compound, space group, system, observed, method, result
(112̄0) TiSi₃C₄ surface, "P3m1, No. 156", slab thickness = 4.7 Å, -, DFT (PBE), work function 4.61 eV
rutile-type zirconia, -, +1% biaxial strain in the (001) plane, ZrO2 (phase not stated): band gap 5.8 eV (gate oxide), HSE06 hybrid DFT, calculated max. energy gap near E_F 5.163 eV; calculated HOMO-LUMO gap 5.163 eV